Computed values

With r2SCAN+rVV10, we obtain for a (1 0 0)-oriented InTeBr surface (P21/c) an ionization energy of 6.6 eV.

Calculations on a (1 1 -1)-oriented NaInSi2O6 clinopyroxene surface with r2SCAN+rVV10 yield an ionization energy of 6.5 eV.

Calculations on a (0 0 1)-oriented Sr3Sn2O7 surface (I4/mmm) with DFT-r2SCAN yield an ionization energy of 4.7 eV.

With r2SCAN+rVV10, we obtain for a (0001)-oriented SrAlGeH surface (R-3m) an ionization energy of 2.9 eV.

Calculations on a (0001)-oriented Li2SnCl6 surface (P-31m) with r2SCAN+rVV10 yield an ionization energy of 8.4 eV.

Calculations on a (0 1 0)-oriented Si(NH2)N surface (Pca21) with r2SCAN+rVV10 yield an ionization energy of 5.4 eV.

With DFT-r2SCAN, we obtain for a (10-14)-oriented SrRuS2 surface (R-3m) an ionization energy of 3.5 eV.

Calculations on a (10-12)-oriented BaAgAs surface (P63/mmc) with DFT-r2SCAN yield an ionization energy of 3.2 eV.

With r2SCAN+rVV10, we obtain for a (1 0 1) slab of AlSbO4 (aluminum antimonate) (P21212) an ionization energy of 8.1 eV.

Calculations on a (1 0 -1)-oriented ThN2H2 surface (P21/m) with r2SCAN+rVV10 yield an ionization energy of 4.0 eV.

With r2SCAN+rVV10, we obtain for a (1 0 0) slab of NbOCl2 (niobium oxydichloride) (C2/m) an ionization energy of 6.3 eV.

With r2SCAN+rVV10, we obtain for a (0001)-oriented AcSBr surface (R-3m) an ionization energy of 6.5 eV.

With r2SCAN+D4, we obtain for a (0 0 1) slab of AcOBr (actinium oxybromide) (P4/nmm) an ionization energy of 7.2 eV.

Calculations on a (0 0 1) slab of SrO2 (strontium peroxide) (I4/mmm) with r2SCAN+rVV10 yield an ionization energy of 5.1 eV.

With r2SCAN+rVV10, we obtain for a (0 0 1)-oriented Tl2MgF4 surface (I4/mmm) an ionization energy of 6.1 eV.

With r2SCAN+rVV10, we obtain for a (0 1 0)-oriented CsSbO2 surface (C2/c) an ionization energy of 3.6 eV.

Calculations on a (1 0 0)-oriented sulvanite-type copper tantalum telluride surface with r2SCAN+D4 yield an ionization energy of 4.5 eV.

With DFT-r2SCAN, we obtain for a (01-11) slab of Nd2O2Se (neodymium oxyselenide) (P-3m1) (remark: 4f levels left out) an ionization energy of 4.8 eV.

With r2SCAN+rVV10, we obtain for the (001) surface of LaTeCl (Pmmn) an ionization energy of 5.9 eV.

With r2SCAN+D4, we obtain for a (0 0 1) slab of ThNBr (thorium nitride bromide) (P4/nmm) an ionization energy of 6.2 eV.

With r2SCAN+rVV10, we obtain for a (0001)-oriented Cd3Zn2Cl10 surface (R-3m) an ionization energy of 8.4 eV.

With r2SCAN+rVV10, we obtain for a (0001)-oriented 2H-tungsten diselenide surface an ionization energy of 5.2 eV. When the (0001) surface of WSe2 (P63/mmc) is measured, the ionisation energy is 5.3 eV ((0001) face, photoemission).

Calculations on a (0001) slab of Ga2O3 (gallia) (P-3m1) with r2SCAN+rVV10 yield an ionization energy of 8.5 eV.

Calculations on a (0 0 1)-oriented CdI surface (C2/m) with r2SCAN+D4 yield an ionization energy of 5.7 eV.

With r2SCAN+rVV10, we obtain for the (0001) surface of Zn(OH)2 (P-3m1) an ionization energy of 4.0 eV.

With DFT-r2SCAN, we obtain for a (1 0 0)-oriented Be4P6N12S surface (I-43m) an ionization energy of 6.5 eV.

Calculations on a (1 0 0)-oriented AcAlN2 surface (P21/c) with r2SCAN+rVV10 yield an ionization energy of 3.0 eV.

Calculations on a (10-12)-oriented BaAgSb surface (P63/mmc) with DFT-r2SCAN yield an ionization energy of 3.4 eV.

With DFT-r2SCAN, we obtain for a (0001) slab of YSF (yttrium sulfide fluoride) (R-3m) an ionization energy of 6.9 eV.

Calculations on a (0 0 1) slab of ThNCl (thorium nitride chloride) (P4/nmm) with r2SCAN+rVV10 yield an ionization energy of 6.0 eV.

Calculations on a (0 0 1)-oriented CsMgP surface (P4/nmm) with r2SCAN+rVV10 yield an ionization energy of 1.5 eV.

With r2SCAN+rVV10, we obtain for a (10-10)-oriented BiCuSe2 surface (P63mc) an ionization energy of 4.8 eV.